DFT results

Calculations on the reaction MoO2Cl2 → MoO2Cl* + Cl* (dissociative adsorption) on bare TiO₂(101) (anatase) (periodic surface cell, 1.16 nm²) with r2SCAN+rVV10 yield a bond distance of the new Mo-O bond in the product state of 1.82 Å and a bond distance of the new Cl-Ti bond in the product state of 2.25 Å.